{"formula": "Mg2HgSe3", "sg": "Cc, no. 9", "case": "(010) face, 6.4 Å film", "xc": "rev-vdW-DF2", "remark": "doubtful: it includes the strain energy of another functional's geometry", "surface formation energy [J m⁻²]": 0.46}
{"formula": "Rh2Pt3", "sg": "I4/mmm", "xc": "DFT-PBEsol", "E_form [eV per atom]": -0.01}
{"formula": "enargite-type Cu3SbS4", "case": "substitutional Sn impurity at the Cu site (site 2 of 2), 1 in 12", "xc": "DFT-r2SCAN", "DOS near E_F (about ±0.4 eV) [states/eV per atom]": 0.391}
{"formula": "TaAl7", "sg": "Fm-3m", "xc": "optB88-vdW", "DOS near E_F (about ±0.4 eV) [states/eV per atom]": 0.602}
{"formula": "Pd8GaTe2", "sg": "P-1, no. 2", "case": "(010) face, 12.0 Å film", "xc": "r²SCAN+SOC", "DOS near E_F (about ±0.2 eV) [states/eV per atom]": 0.498}
{"formula": "CdI2-type zirconium(IV) telluride", "case": "substitutional Sr impurity at the Zr site, 1 in 9", "xc": "HSE12", "remark": "doubtful", "DOS near E_F (about ±0.4 eV) [states/eV per atom]": 0.214}
{"formula": "Pt2Si3", "sg": "P63/mmc, no. 194", "case": "(10-10) face, 10.1 Å film", "xc": "DFT-r2SCAN", "surface formation energy [J m⁻²]": 1.87}
{"formula": "InGa7Se4S4", "sg": "Pm, no. 6", "xc": "HSE06+D3(BJ)", "calculated maximum gap around the Fermi energy [eV]": 1.839, "calculated electronic gap between occupied and empty levels [eV]": 1.839}